{"formula": "CuMgAs", "sg": "Pnma, orthorhombic", "xc": "r²SCAN", "energy of formation [eV/atom]": -0.43}